Computed values

Within PBE0-D3(BJ), gaseous La(NEt2)3 is found to have a shortest La-N bond length (center to ligand) of 2.286 Å, a longest center-to-ligand La-N distance of 2.306 Å, an IAO atomic charge at the La centre of 1.05 e and a QTAIM charge on the central La of 2.00 e. Within r2SCAN-D4//ωB97X-D3(BJ), the gas-phase dissociation InH3(py) → InH2(py) + H (py: pyridine) (remark: not checked against measurements) is found to have a BDE at 0 K of 3.01 eV. gaseous Hf(NCO)4⁻ (doublet, anion of: tetrakis(isocyanato)hafnium) was studied in ωB97X-D3(BJ), where its Hf(center)–N(ligand) distance equals 2.116 Å, its smallest angle subtended at hafnium by two bonded nitrogen atoms equals 96 degrees and its max. bond angle N-Hf-N equals 143 degrees. Within DFT (r2SCAN), the R3m phase of InGaZnO₄ with beryllium impurities occupying 6.25% of the zinc lattice sites (7.7×10²⁰ per cm³) (crystal with Ga and Zn in separate layers, periodic array of neutral dopants, at the undoped r2SCAN lattice, no spin-orbit coupling) (remark: the same calculation in HSE06 missed its lab check) is found to have a computed Δ(EC − EV) on doping for the host-like band edges of 0.040 eV. Within DFT (r2SCAN), a Zn atom (neighbours O at 1.88, 1.91 and 2.20 Å; nearest metal Ga at 2.74 Å; 4.56 Å from the defect) at an O vacancy holding one H (charge 0; as H on metal; the missing O was bonded to 3 Ga; nearest metals Ga at 1.9 Å, Ga at 1.9 Å, Ga at 2.5 Å, Ga at 3.3 Å and Ga at 3.3 Å) in amorphous In-Ga-Zn oxide (In:Ga:Zn = 1:3:2) (remark: a learned potential made the glass; this form is never the stable one in HSE06) is found to have a l = 0 component of the spin population in the atom's PAW augmentation sphere of 0.038 electrons, a spin-up minus spin-down p occupancy of the atom's PAW sphere of 0.043 electrons and an atomic d spin population ρd within the PAW radius of 0.017 electrons. scission of surface-bound Mo(CO)₂ into surface-bound Mo(CO) and CO on Mo(111) was studied in harmonic transition-state theory on RPBE//rev-vdW-DF2 (remark: the saddle has no imaginary mode on a rigid slab), where its lg(k_fwd/s⁻¹) at 200 °C equals 10.5, its lg(k_fwd/s⁻¹) at 300 °C equals 11.1, its lg(k_fwd/s⁻¹) at 400 °C equals 11.5 and its log10 of the reverse rate constant in s⁻¹ at 300 °C, per site at unit coverages equals 10.6. Within rev-vdW-DF2, the reaction CNH2* → NH2* + C* on N-terminated ε-TaN(10-11) (remark: this method missed its lab check) is found to have a barrier height from the adsorbed reactant to the transition state of 1.12 eV. Al3 Zr1 (space group I4/mmm, no. 139) (stoichiometric crystal, D023 structure) was studied in RPBE + transition-state theory with r2SCAN vibrations (remark: the same calculation in r2SCAN missed its lab check on diffusion in compounds; a lower path may exist), where its Arrhenius activation energy of the basal-plane mass-transport diffusion coefficient of Al (not the tracer coefficient) at 300 °C equals 2.34 eV, its lg(D⊥c/(cm²/s)) of Al, net-transport non-tracer diffusivity, T = 100 °C equals -33.5, its lg(D⊥c/(cm²/s)) of Al, net-transport non-tracer diffusivity, T = 300 °C equals -22.4 and its lg(D⊥c/(cm²/s)) of Al, net-transport non-tracer diffusivity, T = 400 °C equals -19.4.